First-principles data

Compound  System  Functional  Remark  Result
water attack on Si(GeH3)2(OH)–H (molecular model of SiGe) with Si–H bond scission in the aqueous phase  associative mechanism, in pure water, 3 extra water molecules treated explicitly  PBE0-D3(BJ)/SMD//B3LYP-D4  this method missed its lab check  Gibbs energy barrier at 25 °C (largest rise from the reactants or any minimum reached first) 92.1 kJ/mol; log10 of the Eyring rate per bond in s⁻¹ (25 °C, in pure water) -3.3
Si–N bond cleavage in Si(NHSiH3)2(NH2)-NHSiH3 (silicon nitride cluster model) via acid hydrolysis with aqueous H3O⁺  explicit solvation by 3 further H2O, 1 mol dm⁻³ etchant, by an associative mechanism  r2SCAN-D4/SMD//B3LYP-D4  this method missed its lab check; ωB97M-V's Si-N barriers are far below those from measured etch rates  Gibbs energy barrier at 25 °C (largest rise from the reactants or any minimum reached first) 34.6 kJ/mol; log10 of the Eyring rate per bond in s⁻¹ (25 °C, 1 mol/L of etchant) 6.7
Si-N bond-breaking reaction in wet etching of silicon nitride by aqueous F⁻ (cluster model SiF3-NHSiH3)  no further explicit waters, etchant at 1 mol/L, associative path  ωB97M-V/C-PCM//B3LYP-D4  this method missed its lab check; rough, as its top isn't a saddle; with so few waters the separated reactants lie too high, so the etchant seems too reactive; ωB97M-V's Si-N barriers are far below those from measured etch rates  Gibbs energy barrier at 25 °C (largest rise from the reactants or any minimum reached first) 216.0 kJ/mol; log10 of the Eyring rate per bond in s⁻¹ (25 °C, 1 mol/L of etchant) -25.0
the aqueous cleavage of the Si-O bond of Si(CH3)3-OSiH3 (a cluster model of a low-k organosilicate) by HF with HCl  3 further explicit waters, etchant at 1 mol/L, its parts already together, direct path with no adduct  ωB97M-V/C-PCM//B3LYP-D4  this method missed its lab check  Gibbs energy barrier at 25 °C (largest rise from the reactants or any minimum reached first) 80.8 kJ/mol; log10 of the Eyring rate per bond in s⁻¹ (25 °C, 1 mol/L of preassociated etchant) -1.4
aqueous oxidation of the Si-H bond of Si(SiH3)(NH2)(OH)-H (a cluster model of silicon with nitrogen) by HO2⁻  1 M etchant, 3 extra explicit solvent waters, competing path to the lowest found, oxidation in multiple steps  PBE0-D3(BJ)/SMD//B3LYP-D4  this method missed its lab check; rough, as a constrained structure stands in for a saddle  Gibbs energy barrier at 25 °C (largest rise from the reactants or any minimum reached first) 58.9 kJ/mol
water-induced Ge–O bond scission in aqueous Ge(OGeH3)(OH)2-OGeH3 (a molecular model of GeO2)  associative mechanism, in pure water, 3 extra water molecules treated explicitly  ωB97M-V/SMD//B3LYP-D4  this method missed its lab check  Gibbs energy barrier at 25 °C (largest rise from the reactants or any minimum reached first) 66.2 kJ/mol; log10 of the Eyring rate per bond in s⁻¹ (25 °C, in pure water) 1.2
breaking of the silicon-silicon bond in Si(OH)F2-SiH3 (a molecular model of silicon) by HF under aqueous conditions  explicit solvation by 3 further H2O, 1 mol dm⁻³ etchant, by an associative mechanism  ωB97M-V/C-PCM//B3LYP-D4  this method missed its lab check  Gibbs energy barrier at 25 °C (largest rise from the reactants or any minimum reached first) 111.0 kJ/mol; log10 of the Eyring rate per bond in s⁻¹ (25 °C, 1 mol/L of etchant) -6.6
the aqueous cleavage of the Si-N bond of Si(NH2)2(OH)-NHSiH3 (a cluster model of silicon nitride) by HO2⁻ (keeping its O-O bond)  3 further explicit waters, etchant at 1 mol/L, associative path  LC-ωPBE-D3(BJ)/SMD//B3LYP-D4  this method missed its lab check; ωB97M-V's Si-N barriers are far below those from measured etch rates  Gibbs energy barrier at 25 °C (largest rise from the reactants or any minimum reached first) 49.6 kJ/mol; log10 of the Eyring rate per bond in s⁻¹ (25 °C, 1 mol/L of etchant) 4.1
Si-O bond breaking by OH⁻ (aqueous, SiO_xN_y cluster model Si(NHSiH3)(OSiH3)(OH)-OSiH3)  explicit solvation by 3 further H2O, 1 mol dm⁻³ etchant, by an associative mechanism  LC-ωPBE-D3(BJ)/SMD//B3LYP-D4  this method missed its lab check  Gibbs energy barrier at 25 °C (largest rise from the reactants or any minimum reached first) 49.9 kJ/mol; log10 of the Eyring rate per bond in s⁻¹ (25 °C, 1 mol/L of etchant) 4.1
cleavage of the Si–F bond in Si(SiH3)3–F (a cluster model of halogen-etched silicon) by NH3 in aqueous solution  explicit solvation by 3 further H2O, 1 mol dm⁻³ etchant, by an associative mechanism  ωB97M-V/C-PCM//B3LYP-D4  this method missed its lab check  Gibbs energy barrier at 25 °C (largest rise from the reactants or any minimum reached first) 80.6 kJ/mol; log10 of the Eyring rate per bond in s⁻¹ (25 °C, 1 mol/L of etchant) -1.3
the aqueous cleavage of the Si-N bond of Si(OH)3-N(CH3)2 (a cluster model of SiCN) by HF  3 further explicit waters, etchant at 1 mol/L, associative path  r2SCAN-D4/SMD//B3LYP-D4  this method missed its lab check; ωB97M-V's Si-N barriers are far below those from measured etch rates  Gibbs energy barrier at 25 °C (largest rise from the reactants or any minimum reached first) 15.3 kJ/mol; log10 of the Eyring rate per bond in s⁻¹ (25 °C, 1 mol/L of etchant) 10.1
the aqueous cleavage of the Si-Si bond of SiH-Si under the dimer of a nine-atom cage cut from Si(100) and capped with H (a cluster model of silicon) by HF2⁻  3 further explicit waters, etchant at 1 mol/L, direct path with no adduct  ωB97M-V/SMD//B3LYP-D4  this method missed its lab check; a lower path may exist  Gibbs energy barrier at 25 °C (largest rise from the reactants or any minimum reached first) 108.2 kJ/mol; log10 of the Eyring rate per bond in s⁻¹ (25 °C, 1 mol/L of etchant) -6.2; log10 of the second-order Eyring rate constant per bond in L mol⁻¹ s⁻¹ (25 °C, dilute limit) -6.2
aqueous Si-N bond-breaking etch reaction between two HF molecules and the Si(NH2)3-NH2 cluster model of SiN_x  3 additional explicit water molecules, 1 M preassociated etchant, associative pathway  LC-ωPBE-D3(BJ)/SMD//B3LYP-D4  this method missed its lab check; ωB97M-V's Si-N barriers are far below those from measured etch rates  Gibbs energy barrier at 25 °C (largest rise from the reactants or any minimum reached first) 46.6 kJ/mol; log10 of the Eyring rate per bond in s⁻¹ (25 °C, 1 mol/L of preassociated etchant) 4.6
Ge(OH)3-SiH3 + HO2⁻ reaction in aqueous solution (Ge–Si bond oxidation, SiGe cluster model)  stepwise oxidation mechanism, 3 additional explicit waters, etchant concentration 1 mol/L  ωB97M-V/SMD//B3LYP-D4  this method missed its lab check; ωB97M-V's barriers for Ge and SiGe are far above those from measured etch rates  Gibbs energy barrier at 25 °C (largest rise from the reactants or any minimum reached first) 80.2 kJ/mol; log10 of the Eyring rate per bond in s⁻¹ (25 °C, 1 mol/L of etchant) -1.3
aqueous Si–N hydrolysis of the Si(NH2)2F-NHSiH3 cluster model of SiN_x with water as the attacking species  associative mechanism, in pure water, 4 extra water molecules treated explicitly  LC-ωPBE-D3(BJ)/SMD//B3LYP-D4  this method missed its lab check; ωB97M-V's Si-N barriers are far below those from measured etch rates  Gibbs energy barrier at 25 °C (largest rise from the reactants or any minimum reached first) 53.9 kJ/mol; log10 of the Eyring rate per bond in s⁻¹ (25 °C, in pure water) 3.4
the aqueous oxidation of the Ge-Si bond of GeH3-SiH3 (a cluster model of SiGe) by peracetic acid  3 further explicit waters, etchant at 1 mol/L, an alternative to the lowest path found, multistep oxidation  PBE0-D3(BJ)/SMD//B3LYP-D4  this method missed its lab check; ωB97M-V's barriers for Ge and SiGe are far above those from measured etch rates  Gibbs energy barrier at 25 °C (largest rise from the reactants or any minimum reached first) 105.2 kJ/mol
the aqueous oxidation of the Si-H bond of Si(OH)2F-H by H2O2  3 further explicit waters, etchant at 1 mol/L, an alternative to the lowest path found, multistep oxidation  PBE0-D3(BJ)/SMD//B3LYP-D4  this method missed its lab check  Gibbs energy barrier at 25 °C (largest rise from the reactants or any minimum reached first) 90.9 kJ/mol
Si–N bond cleavage in the silicon nitride cluster model Si(OH)3-N(SiH3)2 by HF with H3PO4 in aqueous solution  extra explicit H2O: 3, etchant: 1 mol/L, preassociated, mechanism: associative, path: alternative to lowest found  LC-ωPBE-D3(BJ)/SMD//B3LYP-D4  this method missed its lab check; ωB97M-V's Si-N barriers are far below those from measured etch rates  Gibbs energy barrier at 25 °C (largest rise from the reactants or any minimum reached first) 66.1 kJ/mol
the aqueous cleavage of the Si-O bond of SiF2-O in the ring SiF2O(SiH2O)4 (a cluster model of SiO2) by F⁻  3 further explicit waters, etchant at 1 mol/L, an alternative to the lowest path found, associative path  ωB97M-V/C-PCM//B3LYP-D4  this method missed its lab check  Gibbs energy barrier at 25 °C (largest rise from the reactants or any minimum reached first) 52.7 kJ/mol
wet-etch step in which H3PO4 in water breaks the Ge-O bond of the GeO2 cluster model Ge(OH)3-OGe(OH)3  explicit solvation by 3 further H2O, 1 mol dm⁻³ etchant, by an associative mechanism  r2SCAN-D4/SMD//B3LYP-D4  this method missed its lab check  Gibbs energy barrier at 25 °C (largest rise from the reactants or any minimum reached first) 24.5 kJ/mol; log10 of the Eyring rate per bond in s⁻¹ (25 °C, 1 mol/L of etchant) 8.5
Si-O acid hydrolysis of SiF3-OSi(NH2)3 (SiON cluster model) by H3O⁺(aq)  3 additional explicit waters, etchant concentration 1 mol/L, associative mechanism, alternative to the lowest-energy path located  r2SCAN-D4/SMD//B3LYP-D4  this method missed its lab check; rough, as a constrained structure stands in for a saddle  Gibbs energy barrier at 25 °C (largest rise from the reactants or any minimum reached first) 37.6 kJ/mol
aqueous-phase Si–O bond scission by HF + H3O⁺ in the SiO2 model cluster Si(OSiH3)2Cl-OSiH3  3 additional explicit water molecules, 1 M preassociated etchant, associative pathway  LC-ωPBE-D3(BJ)/SMD//B3LYP-D4  this method missed its lab check  Gibbs energy barrier at 25 °C (largest rise from the reactants or any minimum reached first) 74.3 kJ/mol; log10 of the Eyring rate per bond in s⁻¹ (25 °C, 1 mol/L of preassociated etchant) -0.2
aqueous-phase HF attack cleaving the B–O linkage of a B(OH)2-OSi(OH)3 cluster representing borosilicate glass  explicit solvation by 3 further H2O, 1 mol dm⁻³ etchant, by an associative mechanism  DLPNO-CCSD(T)/CBS//B3LYP-D4 plus ωB97M-V/SMD solvation  this method missed its lab check  Gibbs energy barrier at 25 °C (largest rise from the reactants or any minimum reached first) 60.1 kJ/mol; log10 of the Eyring rate per bond in s⁻¹ (25 °C, 1 mol/L of etchant) 2.3
the aqueous cleavage of the Si-O bond of Si(OH)3-OH by HF  3 further explicit waters, etchant at 1 mol/L, associative path  ωB97M-V/SMD//B3LYP-D4  this method missed its lab check  Gibbs energy barrier at 25 °C (largest rise from the reactants or any minimum reached first) 64.0 kJ/mol; log10 of the Eyring rate per bond in s⁻¹ (25 °C, 1 mol/L of etchant) 1.6; log10 of the second-order Eyring rate constant per bond in L mol⁻¹ s⁻¹ (25 °C, dilute limit) 1.6